First-principles data

Task: estimate the AM05 result for Nb2Pt in I4/mcm (at 12 GPa).
Answer: volume 17 Å³/atom

Task: estimate the HSE result for Nb3W in Pm-3n, cubic ([001]–[110] shear strain: +2.25%) (remark: without LO-TO splitting).
Answer: top optical phonon 247 cm-1

Q: What does rVV10 give for ordered Al2S2Te0.5Se0.5 in Cm, monoclinic (under biaxial strain of -4.5% in the (100) plane)?
A: The lowest optical phonon at the zone centre (negative if imaginary) is 35.76 cm⁻¹.

Q: What does GGA-PBEsol give for CsSe in P-6m2, hexagonal?
A: The volume is 41 Å³/atom.

Q: What does HSE give for Ge7C in Amm2, orthorhombic (ε_biax = +1.6% in the (001) plane, all other strains zero)?
A: The calculated band gap is 0.0 eV.

Q: What does HSE give for Ga3SbN3As in P3m1, trigonal?
A: The energy of formation is -0.2 eV/atom.

Q: What does r²SCAN+D3(BJ) give for LaBrI2 in P21/m, monoclinic?
A: The volume is 36 Å³/atom.

Q: What does GGA-PBEsol give for CdAgCl3 in P-31m, trigonal?
A: The static permittivity is 8.

Task: estimate the B1WC result for Ag2HgSnSe2S2 in C2, monoclinic.
Answer: volume 25 Å³/atom

Task: estimate the r²SCAN result for Nb5V in Cmmm, orthorhombic.
Answer: volume 17 Å³/atom

Task: estimate the GGA-PBEsol result for Zr2Ti2GeSi in P4mm (+2% biaxial strain in the (001) plane).
Answer: lowest optical phonon at the zone centre (negative if imaginary) 124.6 cm⁻¹

Q: What does TM give for Cu3Si2 in R-3m, rhombohedral (remark: doubtful: it includes the strain energy of another functional's geometry)?
A: The energy of formation is 0.0 eV/atom.